Simulation summary

HfTi₂V₂N₅(001) surface (space group Immm), thickness t = 7.5 Å; PBEsol; average DOS within approximately ±0.2 eV of the Fermi level: 0.664 states/eV per atom